Q: What does DFT (PBEsol) give for ZnCdGeSe4 [I-4, #82] (+1.2% uniaxial strain along [100]) (remark: without LO-TO splitting)?
A: The ω_max(Γ) is 275 cm^-1.

Q: What does r2SCAN meta-GGA give for Sc2S [P-3m1] (remark: without LO-TO splitting)?
A: The ω_max(Γ) is 335 cm^-1.